Compound & Space group & Case & Functional & Remark & Result \\
\hline
HZO (HfZrO$_{4}$) & Pc & Sc substituting for Hf, polar orthorhombic phase, Hf and Zr in alternate (001) planes, charge +1, spin 1, about C1 symmetry, nucleus: Zr with 7 O at 2.10 to 2.24 Å, 2.16 Å from the atom with the most spin & DD-PBE0 on HSE06 geometries & a lower, rearranged state exists & quadrupole coupling eQVzz/h of ⁹¹Zr 16.3 MHz; net spin on the atom (in its Voronoi cell) -0.014 electrons \\
the reaction Rh(MeCp)(chd)* → Rh(cyclo[CH2CHCHCHCHCH])(MeCp)* + H* on Rh(100) & - & chd: 1,3-cyclohexadiene & harmonic transition-state theory on r2SCAN+rVV10//rev-vdW-DF2 & the same calculation in rev-vdW-DF2 missed its lab check on barriers; an adsorbed state has a lower form, perhaps behind a barrier; a lower path, on which other bonds change too, may exist & log10 of the forward rate constant in s⁻¹ (200 °C) 4.8; log10 of the forward rate constant in s⁻¹ (300 °C) 6.2; log10 of the forward rate constant in s⁻¹ (400 °C) 7.1 \\
monoclinic HfO2 & P21/c & C on O's site next to La on Hf's site, charge +2, spin 1/2, on the O site with 3 Hf at a mean 2.08 Å, about C1 symmetry, nucleus: O with 1 C at 1.40 Å and 3 Hf at 2.22 to 2.39 Å, 1.4 Å from the atom with the most spin & r2SCAN on HSE06 geometries & - & quadrupole coupling eQVzz/h of ¹⁷O -6.78 MHz; net spin on the atom (in its Voronoi cell) 0.101 electrons \\
YAG (yttrium aluminum garnet) & Ia-3d & Re substituting for Al, Wyckoff 16a site, 6-fold coordinated by O, mean neighbour distance 1.92 Å & r²SCAN & the spin is unsure & unpaired electrons (charge -2) 0.0; local moment on the Re atom (charge +3, in its PAW sphere) 0.81 μB; local moment on the Re atom (charge +2, in its PAW sphere) 1.64 μB; local moment on the Re atom (charge +1, in its PAW sphere) 2.51 μB; local moment on the Re atom (charge 0, in its PAW sphere) 1.72 μB; local moment on the Re atom (charge -1, in its PAW sphere) 0.96 μB \\
substitutional Ru on W sites at the (112)[1-10] symmetric tilt grain boundary of C11b-WSi$_{2}$ & - & 1 solute atom per 0.82 nm² & r²SCAN & not checked against measurements & segregation energy from a substitutional site in bulk WSi2 (negative if bound) (most stable site) -0.39 eV \\
α-aluminium oxide & R-3c & defect pair of Cl substituting for O and Ge substituting for Al, charge -2, atom: Ge with 3 O at 2.05 to 2.11 Å, 1 Al at 2.46 Å and 1 Cl at 2.65 Å, part of the defect & HSE06 ΔSCF on r2SCAN geometries & such values missed their lab check & core-level Ge 2p binding-energy shift (relative to Ge on Al's site at charge +1) -5.95 eV \\
cubic carbon (C) & Fd-3m & substitutional Co dopant, spin-polarized, total moment 1 μB at charge state 0 and 2 μB at charge state -1 & r²SCAN & such values missed their lab check & emission width at 0 K (hole capture at charge -1) 0.24 eV \\
pristine (0001) facet of h-La$_{2}$O$_{3}$ & - & reaction La* + 3 HCl(g) + 2 pyridine(g) → La vacancy holding 3 H + LaCl3(py)2(g) (py = pyridine) at a top La atom (originally bonded to 6 O), 1.20 nm² slab cell & ωB97M-V//r2SCAN+rVV10 & not checked against measurements & overall reaction energy per atom removed -3.47 eV \\
(100) surface of silicon, initially bare with p(2×2) buckled dimers, after addition of 13.5 fluorine atoms per square nanometer & - & one impact of a neutral 50 eV Ar atom, incident at 30° from the normal, on a line that passes 1.53 Å from F 1.0 Å above the top and 1.74 Å from F 0.9 Å above the top, slab at 0 K & r2SCAN molecular dynamics & one trajectory, not a mean & greatest depth of the Ar (below the host's highest atom, negative above it) 2.03 Å; closest approach of the projectile to any F atom 1.63 Å; closest approach of the projectile to any Si atom 1.51 Å; greatest recoil energy of any of the slab's Si atoms 8.89 eV; greatest recoil energy of any of the slab's F atoms 11.69 eV \\
AlH(CH$_{3}$)$_{2}$(ads) → Al(CH$_{3}$)$_{2}$(ads) + H(ads) over EtCp-precovered (3.0 per nm²) Al/Ni-terminated NiAl(110) & - & slab cell with a surface area of 1.64 nm² & RPBE//rev-vdW-DF2 & this method puts whole depositions too far uphill & reaction energy (each species adsorbed separately) -0.06 eV \\
cubic hafnium mononitride (HfN) & Fm-3m & Br bound to the Hf vacancy, Br coordinated by 6 N and 4 Hf, vacancy formation energy included, Br referenced to Br$_{2}$ gas and removed Hf to elemental Hf & RPBE on rescaled r2SCAN geometries & not checked against measurements & solution energy (without zero-point energy) 6.34 eV; solution energy (with zero-point energy from r2SCAN) 6.37 eV \\
bimolecular gas-phase exchange IrCl(CO)$_{3}$ + Si$_{2}$H$_{6}$ → IrH(CO)$_{3}$ + SiH$_{3}$SiH$_{2}$Cl & - & - & transition-state theory with Eckart tunneling on r2SCAN-D4//ωB97X-D3(BJ) & not checked against measurements & log10 of the rate constant in cm³ molecule⁻¹ s⁻¹ (100 °C, high-pressure limit) -19.7; log10 of the rate constant in cm³ molecule⁻¹ s⁻¹ (200 °C, high-pressure limit) -18.7; log10 of the rate constant in cm³ molecule⁻¹ s⁻¹ (300 °C, high-pressure limit) -18.1; log10 of the rate constant in cm³ molecule⁻¹ s⁻¹ (400 °C, high-pressure limit) -17.6 \\
amorphous HfO2 on amorphous Al2O3 & - & model's only O atom bonded to two Al and two Hf in the amorphous Al2O3 in a stack & PBEsol on HSE06 geometries & atoms' shifts narrowly missed their lab check; one small model of the interface & initial-state O 1s binding-energy shift (relative to the mean line inside the amorphous Al2O3) 0.21 eV \\
amorphous In-Ga-Zn-O (In:Ga:Zn = 1:2:1) & - & Ga atom (bonded to 5 O; to 4 O without the defect; 2.34 Å from the defect) at interstitial H (charge -1; as a hydroxyl; nearest metals Ga at 2.3 Å, Ga at 2.4 Å, In at 2.5 Å, Ga at 2.6 Å and In at 2.9 Å) & r²SCAN & not checked against measurements; a learned potential made the glass; metals trap two of the electrons, and in HSE06 such forms are almost never as stable as charge +1; includes a lasting rearrangement of the glass; without the cell's charged background, about 0.2 eV higher per unit of positive charge; with the core hole its sign may differ & initial-state Ga 1s binding-energy shift (relative to its element's mean in the defect-free film) -0.23 eV; initial-state Ga 1s binding-energy shift (relative to the same atom without the defect) -0.23 eV \\
amorphous In-Zn oxide (In:Zn = 1:5) & - & Zn atom (neighbours O at 1.98, 1.98 and 2.00 Å; H at 1.69 Å; nearest metal Zn at 2.92 Å; 1.69 Å from the defect) at an O vacancy holding two H (charge +2; as one H on metal and a hydroxyl; the missing O was bonded to 2 In and 2 Zn; nearest metals Zn at 1.9 Å, Zn at 1.9 Å, In at 2.6 Å, In at 2.9 Å and Zn at 3.3 Å) & HSE06 on r2SCAN geometries & such values missed their lab check; a learned potential made the glass & quadrupole coupling C_Q of ⁶⁷Zn 6.7 MHz; field-gradient asymmetry η 0.31 \\
anatase TiO$_{2}$ (I41/amd) doped with H on 3.12% of the O sites (1.8×10²¹ cm⁻³) & - & periodically repeated neutral dopants, lattice constants fixed at the undoped r2SCAN values, no SOC & HSE06 on r2SCAN geometries & not checked against measurements & shift of the valence band edge on doping (aligned at the host's cores) -0.101 eV; spectral weight kept by the valence band edge 89 %; share of the valence band edge on H 0.1 %; shift of the conduction band edge on doping (aligned at the host's cores) -0.075 eV; spectral weight kept by the conduction band edge 98 %; share of the conduction band edge on H 0.0 % \\
O-site Cl in amorphous Ga-Zn mixed oxide ([Ga]:[Zn] = 1:2) & - & site mean & HSE & a learned potential made the glass; not checked against measurements & Fermi level, counted upwards from the conduction band minimum, at which the ion takes two electrons and parts into a neutral O vacancy and a distant ion (charge +1) 0.02 eV \\
single Au adatom on monolayer h-BN under 1.5% of biaxial tension & - & - & r2SCAN+rVV10 & - & distance to the nearest N atom (at its lowest site) 2.39 Å; height above the clean surface's outermost atom (at its lowest site) 2.42 Å; Bader charge (at its lowest site) -0.11 e; magnitude of its Hirshfeld spin moment (at its lowest site) 0.81 μB \\
Ruddlesden-Popper form of Ca$_{5}$Sn$_{4}$O$_{13}$ & - & unstressed polar Cmc2₁ phase, ideal Ruddlesden-Popper axes with a ≤ b & LDA & the same calculation in PBEsol on the r2SCAN+rVV10 structure missed its lab check & optical permittivity along a 4.20; optical permittivity along b 4.20; optical permittivity along c 4.13 \\
(110) surface of molybdenum, initially bare, with 14.3 hydrogen atoms added per square nanometer & - & recoil ejection of Mo from the surface, outward kick perpendicular to the surface on the Mo atom (10 Mo-Mo plus 3 Mo-H surface bonds, 1.08 Å below the top atom), 0.84 nm² supercell at 0 K, one trajectory after 8.582 eV recoil & r2SCAN molecular dynamics & - & greatest force pulling the Mo back 3.05 eV/Å; rise of the Mo at the greatest force 0.48 Å; angle of its flight from the normal (as the Mo comes clear) 23 degrees; kinetic energy of its lateral motion (as the Mo comes clear) 0.08 eV; kinetic energy of the slab (as the Mo comes clear) 0.39 eV; largest displacement in the slab (as the Mo comes clear) 0.43 Å \\
α-germanium & - & C–vacancy pair, at the measured lattice, charge -3, spin 1/2, about Cs symmetry, nucleus: Ge with 4 Ge at 2.45 to 2.49 Å, 3.54 Å from the atom with the most spin, mean of 2 alike & DD-PBE0 on HSE06 geometries & the isotropic part lacks core polarization & isotropic ⁷³Ge hyperfine coupling a -12.3 MHz; axial ⁷³Ge hyperfine coupling b (A∥ = a + 2b) -2.47 MHz \\
wurtzite aluminum nitride & - & defect pair of Ca substituting for Al and S substituting for N, ground-state configuration in each charge state & HSE & not checked against measurements & transition level above valence band (+1/0) 0.76 eV; pressure coefficient of the transition level's height above the valence band (+1/0) 2 meV/GPa; pressure coefficient of the transition level's depth below the conduction band (+1/0) 42 meV/GPa \\
cubic MgZn$_{3}$Se$_{4}$ & P-43m & Al substituting for Zn, ordered alloy & r²SCAN & - & distance from the Al atom to its nearest neighbour, Se (charge +1) 2.41 Å; displacement of the Al atom from the lattice site (charge +1) 0.01 Å \\
decomposition of surface-bound SiH$_{4}$ to surface-bound SiH$_{3}$ and H on Si-terminated IrSi(011) (b < a < c) bearing an F precoverage of 5.7 per nm² & - & slab cell with a surface area of 1.57 nm² & rev-vdW-DF2 & this method missed its lab check on clean surfaces' barriers; the layer has a lower arrangement that the search missed; the saddle has no imaginary mode on a rigid slab; the surface itself rearranges; the layer rearranges into a lower form than its reference & energy of the transition state relative to the gas-phase reactant -1.25 eV \\